Relaxed structures from a DFT study of Si on Hf's site next to a vacancy of O in HfSiO4 (I41/amd)

They can include metastable forms and reference structures, such as a clean host or a free molecule. Learned potentials proposed many of the starting structures, and made any amorphous part.

A periodic cell (Hf29O119Si31, charge -1, net moment 1 μB), relaxed in DD-r2SCAN (26.9% exact exchange):
179
Lattice="9.8282 3.2761 8.9057 3.2761 -9.8282 -8.9057 -3.2761 9.8282 -8.9057" pbc="T T T"
O -0.006 1.218 -15.93
Si -0.005 0.024 -14.854
O 1.212 -3.266 -14.433
O 1.202 0.01 -13.781
Hf 3.275 0.009 -13.369
Si 0 3.269 -13.365
O 3.269 -2.065 -12.946
O 3.297 2.058 -12.929
O 0.001 2.072 -12.275
O 0.004 4.481 -12.295
Si 3.374 -3.262 -11.869
Si 3.278 3.272 -11.874
O 2.053 -0.001 -11.473
O 4.472 -0.057 -11.434
O -2.068 6.556 -11.446
O 4.595 -3.223 -10.866
O 2.146 -3.209 -10.754
O 2.073 3.259 -10.8
O 4.481 3.267 -10.798
Si 3.255 -6.528 -10.373
Si 3.244 -0.034 -10.397
Hf -0.005 3.284 -10.392
Hf 6.551 3.271 -10.387
O 6.562 -1.203 -9.973
O -0.005 1.207 -9.972
O 6.537 1.204 -9.968
O 0.006 5.346 -9.97
O 3.281 -7.786 -9.363
O 3.187 -5.36 -9.294
O 3.112 -1.287 -9.343
O 3.277 1.146 -9.311
O 3.277 5.336 -9.324
Si 2.845 -2.987 -9.165
Hf 3.273 -9.804 -8.897
Si 6.54 -0.005 -8.9
Hf 3.272 3.256 -8.906
Si 0.004 6.556 -8.907
O 1.258 -3.172 -8.546
O 1.209 3.273 -8.483
O 5.338 3.267 -8.488
O 7.748 3.273 -8.492
O 5.348 -6.555 -7.832
O 1.195 0.008 -7.829
O 5.32 -0.027 -7.847
O 7.749 0.008 -7.834
O -1.204 6.559 -7.838
O 1.21 6.555 -7.833
Si 6.395 -3.276 -7.553
Hf 3.269 -6.469 -7.45
Hf 3.262 -0.03 -7.375
Si -0.003 3.282 -7.418
Si 6.545 3.263 -7.419
Hf 3.281 6.544 -7.421
O 3.268 2.067 -7.008
O 9.823 2.074 -6.998
O 3.273 4.478 -7.006
O 3.216 -2 -6.906
O 3.237 -4.589 -6.801
O 6.54 -4.47 -6.364
O 6.547 -2.08 -6.367
O 6.548 2.054 -6.355
O 6.533 4.47 -6.351
O 0.005 8.625 -6.354
O -0.01 2.075 -6.349
O 0.003 4.49 -6.347
Hf 6.535 -6.517 -5.945
Si 3.27 -3.271 -5.944
Hf -0.005 0.013 -5.931
Hf 6.545 -0.042 -5.944
Si 3.269 3.271 -5.936
Hf 6.568 6.543 -5.947
Hf 0.005 6.557 -5.935
O 4.502 -6.602 -5.493
O 4.481 0.033 -5.502
O 8.622 -0.005 -5.519
O 2.055 0.055 -5.494
O 8.599 6.488 -5.491
O 2.075 6.555 -5.507
O 4.49 6.551 -5.54
O 8.631 -3.269 -4.866
O 2.062 3.277 -4.868
O 4.477 3.263 -4.87
O 8.618 3.285 -4.87
O 2.078 9.827 -4.865
O 2.07 -3.243 -4.831
O 4.476 -3.237 -4.849
Hf 6.54 -3.28 -4.511
Si 9.835 0.005 -4.465
Hf 6.541 3.269 -4.457
Si 3.271 0.019 -4.438
Hf -0.005 3.28 -4.436
Si 3.299 6.555 -4.448
O 6.556 -5.346 -4.032
O 6.55 -1.212 -4.039
O -0.012 1.211 -4.029
O 6.554 1.204 -4.031
O 6.536 5.338 -4.034
O -0.012 5.355 -4.017
O 6.551 7.76 -4.049
O 9.824 -5.353 -3.387
O 3.275 -1.187 -3.372
O 9.853 -1.192 -3.378
O 3.274 1.221 -3.366
O 9.831 1.205 -3.385
O 3.313 5.338 -3.399
O 3.333 7.777 -3.407
Hf 3.286 -3.27 -2.983
Hf 9.827 -3.286 -2.98
Si 6.535 -0.006 -2.975
Hf 3.263 3.293 -2.96
Hf 9.816 3.295 -2.979
Si 6.555 6.553 -2.976
Hf 3.282 9.813 -2.963
O 5.347 -3.281 -2.551
O 7.77 -3.269 -2.55
O 11.889 -3.28 -2.567
O 7.756 3.269 -2.553
O 5.347 9.838 -2.551
O 1.193 3.302 -2.549
O 5.341 3.268 -2.55
O 1.204 -0.01 -1.903
O 5.344 -0.004 -1.892
O 7.75 -0.008 -1.905
O 5.359 6.559 -1.898
O 7.767 6.556 -1.913
Si 6.557 -3.283 -1.492
Hf 3.267 0.006 -1.481
Hf 9.774 0.003 -1.525
Si 6.548 3.271 -1.484
Si 6.551 9.837 -1.479
Hf 3.298 6.551 -1.431
O 9.822 -4.477 -1.078
O 3.283 -2.063 -1.064
O 9.85 -2.049 -1.062
O 3.271 2.071 -1.06
O 9.826 2.069 -1.073
O 3.277 4.481 -1.066
O 6.556 -2.073 -0.419
O 6.559 2.058 -0.42
O 6.557 4.476 -0.416
O 6.551 8.63 -0.412
O 6.547 11.042 -0.409
Si 9.828 -3.273 -0.006
Hf 6.549 -0.007 0.011
Si 3.271 3.28 0.005
Si 9.821 3.278 0.001
Hf 6.537 6.555 0.002
O 2.075 -0.001 0.417
O 4.491 0.003 0.421
O 8.671 -0.002 0.399
O 4.525 6.548 0.446
O 8.625 6.559 0.415
O 8.612 -3.267 1.051
O 11.014 -3.31 1.079
O 4.488 3.273 1.062
O 8.614 3.271 1.068
Si 3.279 0.009 1.486
Si 9.876 0.022 1.473
Hf 6.544 3.282 1.486
Hf 6.549 9.836 1.478
O 6.561 -1.205 1.898
O 6.563 1.202 1.895
O 6.574 5.342 1.905
O 6.572 7.77 1.903
O 9.893 -1.199 2.515
O 9.857 1.22 2.539
O 3.287 1.211 2.556
Si 6.564 0 2.972
Si 6.551 6.557 2.962
O 5.344 3.273 3.38
O 7.757 3.267 3.389
O 7.78 0.009 4.024
O 7.759 6.558 4.034
Hf 9.854 0.003 4.458
Si 6.546 3.266 4.452
O 9.824 2.074 4.865
O 6.543 2.061 5.523
Si 9.822 3.276 5.941
O 8.611 3.263 7.002

A periodic cell (Hf29O119Si31), relaxed in r2SCAN:
179
Lattice="9.8719 3.2906 8.956 3.2906 -9.8719 -8.956 -3.2906 9.8719 -8.956" pbc="T T T"
O 0 1.232 -16.02
Si 0 0.02 -14.937
O 1.223 -3.28 -14.508
O 1.215 0.008 -13.855
Hf 3.297 0.014 -13.448
Si 0.001 3.272 -13.413
O 3.346 -2.071 -13.068
O 3.308 2.05 -12.998
O 0 2.062 -12.33
O 0.004 4.489 -12.343
Si 3.346 -3.286 -12.035
Si 3.291 3.267 -11.933
O 2.069 -0.11 -11.529
O 4.496 -0.115 -11.503
O -2.083 6.598 -11.517
O 2.034 -3.288 -11.011
O 4.381 -3.288 -10.759
O 2.081 3.238 -10.849
O 4.5 3.248 -10.848
Si 3.263 -6.378 -10.434
Si 3.27 -0.199 -10.437
Hf -0.011 3.282 -10.443
Hf 6.577 3.288 -10.441
O 6.56 -1.221 -10.024
O 0 1.191 -10.032
O 6.562 1.208 -10.031
O -0.003 5.362 -10.031
Si 2.901 -3.288 -9.541
O 3.177 -5.034 -9.428
O 3.179 -1.542 -9.429
O 3.299 5.33 -9.371
O 3.284 -7.581 -9.347
O 3.285 1.002 -9.347
Hf 3.288 -9.801 -8.959
Hf 3.288 3.223 -8.959
Si -0.004 6.585 -8.971
Si 6.559 -0.005 -8.95
O 1.402 -3.289 -8.649
O 1.216 3.261 -8.543
O 5.364 3.269 -8.539
O 7.793 3.309 -8.54
O 5.35 -6.537 -7.87
O 1.211 -0.028 -7.877
O 5.344 -0.037 -7.876
O 7.783 0.013 -7.89
O -1.215 6.591 -7.888
O 1.215 6.582 -7.896
Si 6.403 -3.29 -7.586
Si -0.005 3.277 -7.472
Si 6.579 3.284 -7.459
Hf 3.299 6.557 -7.47
Hf 3.284 -6.512 -7.396
Hf 3.278 -0.067 -7.397
O 3.287 2.06 -7.06
O 9.876 2.098 -7.06
O 3.285 4.483 -7.054
O 3.295 -4.587 -6.878
O 3.289 -1.993 -6.879
O 6.565 -4.493 -6.396
O 6.562 -2.089 -6.401
O -0.01 2.067 -6.391
O 6.581 2.069 -6.387
O 0 4.499 -6.405
O 6.571 4.504 -6.389
O 0.001 8.671 -6.405
Hf 6.577 -6.54 -5.97
Si 3.308 -3.289 -5.959
Hf 0.001 -0.005 -5.978
Hf 6.566 -0.039 -5.981
Si 3.284 3.27 -5.974
Hf 0.007 6.585 -6.025
Hf 6.587 6.581 -5.975
O 8.652 0.003 -5.585
O 2.084 6.58 -5.578
O 4.516 -6.642 -5.516
O 2.056 0.067 -5.52
O 4.504 0.06 -5.516
O 8.648 6.52 -5.519
O 4.508 6.582 -5.549
O 8.663 -3.296 -4.898
O 2.068 3.27 -4.893
O 4.494 3.289 -4.891
O 8.657 3.307 -4.902
O 2.094 9.883 -4.898
O 2.092 -3.291 -4.849
O 4.509 -3.288 -4.846
Hf 6.572 -3.299 -4.521
Si 3.28 0.027 -4.456
Si 9.856 0 -4.508
Hf -0.005 3.287 -4.485
Hf 6.574 3.285 -4.482
Si 3.285 6.583 -4.479
O 6.577 -1.221 -4.064
O 6.582 1.214 -4.051
O 0.048 5.37 -4.112
O 6.563 5.365 -4.057
O 6.575 7.8 -4.075
O 6.585 -5.383 -4.047
O -0.019 1.241 -4.048
O 9.87 -5.374 -3.401
O 3.275 -1.192 -3.387
O 9.828 -1.211 -3.424
O 3.276 1.234 -3.371
O 9.822 1.208 -3.422
O 3.247 5.377 -3.393
O 3.253 7.794 -3.398
Hf 3.3 -3.288 -2.991
Hf 9.858 -3.298 -2.999
Si 6.545 -0.007 -2.994
Hf 3.277 3.307 -2.973
Hf 9.864 3.289 -2.99
Si 6.573 6.587 -2.991
Hf 3.289 9.864 -2.982
O 5.367 -3.301 -2.55
O 7.802 -3.301 -2.567
O 11.936 -3.182 -2.57
O 5.354 3.297 -2.562
O 7.789 3.281 -2.57
O 5.358 9.88 -2.565
O 1.197 3.414 -2.544
O 5.353 -0.007 -1.899
O 7.758 -0.015 -1.901
O 1.197 0.051 -1.896
O 5.356 6.597 -1.913
O 7.785 6.587 -1.913
Hf 9.77 -0.006 -1.558
Si 6.587 -3.318 -1.491
Hf 3.282 0.014 -1.487
Si 6.575 3.287 -1.492
Si 6.572 9.903 -1.489
Hf 3.312 6.586 -1.436
O 9.873 -4.498 -1.079
O 3.282 -2.065 -1.075
O 9.878 -2.063 -1.082
O 3.273 2.097 -1.065
O 9.875 2.051 -1.082
O 3.273 4.524 -1.061
O 6.599 -2.096 -0.412
O 6.587 2.065 -0.419
O 6.578 4.502 -0.416
O 6.574 8.686 -0.412
O 6.573 11.13 -0.42
Si 9.878 -3.283 -0.002
Hf 6.59 -0.012 0.021
Si 3.275 3.308 0.015
Si 9.871 3.269 -0.001
Hf 6.561 6.592 0.004
O 2.078 0.034 0.412
O 4.517 0.011 0.418
O 8.784 -0.004 0.394
O 4.511 6.584 0.426
O 8.656 6.572 0.407
O 8.663 -3.29 1.076
O 11.088 -3.273 1.078
O 4.501 3.29 1.076
O 8.656 3.273 1.074
Si 10.035 -0.002 1.444
Si 3.295 0.024 1.489
Hf 6.576 3.296 1.49
Hf 6.567 9.891 1.476
O 6.604 -1.216 1.899
O 6.612 1.205 1.897
O 6.594 5.368 1.906
O 6.593 7.806 1.905
O 9.987 -1.213 2.522
O 9.984 1.208 2.528
O 3.297 1.231 2.568
Si 6.607 -0.004 2.984
Si 6.578 6.587 2.975
O 5.37 3.284 3.399
O 7.799 3.28 3.402
O 7.827 -0.009 4.047
O 7.795 6.586 4.056
Hf 9.911 0.005 4.474
Si 6.582 3.283 4.477
O 9.864 2.093 4.897
O 6.583 2.071 5.558
Si 9.862 3.313 5.974
O 8.654 3.334 7.06

A periodic cell (Hf29O119Si31, charge -1, net moment 1 μB), relaxed in r2SCAN:
179
Lattice="9.8719 3.2906 8.956 3.2906 -9.8719 -8.956 -3.2906 9.8719 -8.956" pbc="T T T"
O -0.006 1.226 -16.021
Si -0.005 0.024 -14.938
O 1.22 -3.281 -14.515
O 1.21 0.01 -13.857
Hf 3.29 0.01 -13.445
Si 0 3.283 -13.439
O 3.288 -2.072 -13.023
O 3.312 2.065 -13.003
O 0.003 4.502 -12.361
O 0.001 2.078 -12.342
Si 3.39 -3.278 -11.94
Si 3.293 3.286 -11.941
O 4.495 -0.057 -11.502
O 2.062 -0.003 -11.541
O -2.076 6.586 -11.513
O 4.609 -3.242 -10.915
O 2.08 3.273 -10.859
O 4.503 3.282 -10.857
O 2.15 -3.23 -10.824
Si 3.259 -0.039 -10.455
Si 3.269 -6.55 -10.431
Hf -0.005 3.298 -10.449
Hf 6.58 3.286 -10.445
O 6.589 -1.212 -10.03
O -0.005 1.214 -10.03
O 6.567 1.211 -10.027
O 0.005 5.368 -10.029
O 3.296 -7.815 -9.411
O 3.131 -1.298 -9.393
O 3.292 1.152 -9.363
O 3.292 5.357 -9.374
O 3.2 -5.37 -9.344
Si 2.874 -3.027 -9.226
Si 6.569 -0.006 -8.95
Hf 3.287 3.268 -8.956
Si 0.003 6.585 -8.958
Hf 3.288 -9.845 -8.948
O 1.266 -3.196 -8.6
O 1.216 3.287 -8.533
O 5.36 3.281 -8.538
O 7.785 3.289 -8.542
O 5.369 -6.58 -7.874
O 1.202 0.008 -7.871
O 5.343 -0.028 -7.888
O 7.785 0.008 -7.877
O -1.212 6.588 -7.88
O 1.217 6.585 -7.877
Si 6.415 -3.29 -7.597
Hf 3.283 -6.497 -7.488
Si -0.004 3.296 -7.46
Si 6.575 3.277 -7.46
Hf 3.296 6.572 -7.464
Hf 3.277 -0.034 -7.418
O 3.282 2.073 -7.051
O 9.867 2.082 -7.04
O 3.287 4.499 -7.047
O 3.237 -2.003 -6.936
O 3.255 -4.609 -6.845
O 6.57 -4.492 -6.397
O 6.576 -2.087 -6.4
O -0.011 2.082 -6.383
O 6.578 2.062 -6.388
O 0.002 4.512 -6.382
O 6.562 4.493 -6.385
O 0.004 8.662 -6.389
Hf 6.565 -6.544 -5.978
Si 3.287 -3.286 -5.975
Hf -0.004 0.012 -5.966
Hf 6.574 -0.043 -5.977
Si 3.284 3.284 -5.97
Hf 0.006 6.586 -5.971
Hf 6.597 6.572 -5.98
O 8.658 -0.004 -5.553
O 4.512 6.581 -5.573
O 4.523 -6.632 -5.525
O 4.504 0.037 -5.534
O 2.061 0.057 -5.526
O 8.636 6.518 -5.524
O 2.083 6.584 -5.543
O 2.078 -3.261 -4.856
O 4.498 -3.257 -4.871
O 8.666 -3.284 -4.892
O 2.069 3.29 -4.893
O 4.499 3.277 -4.896
O 8.655 3.301 -4.896
O 2.086 9.871 -4.891
Hf 6.569 -3.295 -4.535
Si 3.286 0.02 -4.463
Si 9.878 0.005 -4.49
Hf -0.005 3.294 -4.462
Hf 6.57 3.283 -4.482
Si 3.313 6.584 -4.475
O 6.585 -5.367 -4.056
O 6.58 -1.22 -4.063
O -0.013 1.22 -4.053
O 6.585 1.212 -4.054
O 6.565 5.36 -4.059
O 6.581 7.797 -4.074
O -0.007 5.376 -4.045
O 9.868 -5.374 -3.404
O 3.289 -1.195 -3.391
O 9.895 -1.2 -3.396
O 3.288 1.229 -3.382
O 9.874 1.213 -3.402
O 3.324 5.36 -3.416
O 3.344 7.813 -3.424
Hf 3.3 -3.285 -2.998
Hf 9.87 -3.301 -2.997
Si 6.565 -0.006 -2.991
Hf 3.277 3.307 -2.977
Hf 9.86 3.309 -2.996
Si 6.585 6.583 -2.993
Hf 3.295 9.857 -2.98
O 5.368 -3.295 -2.565
O 7.807 -3.285 -2.566
O 11.94 -3.29 -2.583
O 1.2 3.321 -2.563
O 5.361 3.284 -2.565
O 7.792 3.285 -2.569
O 5.368 9.881 -2.567
O 1.211 -0.008 -1.911
O 5.366 -0.004 -1.901
O 7.786 -0.008 -1.912
O 5.381 6.589 -1.908
O 7.803 6.585 -1.921
Si 6.586 -3.299 -1.5
Hf 3.282 0.006 -1.489
Hf 9.818 0.003 -1.533
Si 6.577 3.286 -1.492
Si 6.579 9.882 -1.487
Hf 3.316 6.581 -1.444
O 9.867 -4.499 -1.085
O 3.296 -2.07 -1.073
O 9.893 -2.057 -1.071
O 3.285 2.079 -1.068
O 9.869 2.076 -1.082
O 3.289 4.506 -1.073
O 6.586 -2.08 -0.419
O 6.588 2.066 -0.42
O 6.585 4.499 -0.417
O 6.58 8.667 -0.413
O 6.576 11.095 -0.41
Si 9.872 -3.287 -0.006
Hf 6.578 -0.007 0.011
Si 3.285 3.297 0.006
Si 9.864 3.292 0.002
Hf 6.564 6.585 0.003
O 2.082 0.001 0.417
O 4.513 0.003 0.421
O 8.707 -0.002 0.401
O 4.542 6.578 0.445
O 8.66 6.588 0.416
O 8.649 -3.283 1.06
O 11.066 -3.323 1.087
O 4.51 3.289 1.07
O 8.65 3.285 1.076
Si 3.294 0.01 1.495
Si 9.922 0.02 1.481
Hf 6.573 3.297 1.494
Hf 6.577 9.881 1.486
O 6.59 -1.212 1.906
O 6.592 1.21 1.904
O 6.6 5.365 1.914
O 6.598 7.807 1.912
O 9.937 -1.208 2.532
O 3.301 1.219 2.572
O 9.905 1.226 2.555
Si 6.594 0 2.989
Si 6.58 6.587 2.979
O 5.366 3.287 3.398
O 7.794 3.282 3.406
O 7.817 0.008 4.048
O 7.795 6.588 4.058
Hf 9.899 0.003 4.483
Si 6.575 3.281 4.477
O 9.868 2.082 4.891
O 6.572 2.068 5.556
Si 9.866 3.291 5.975
O 8.647 3.28 7.044
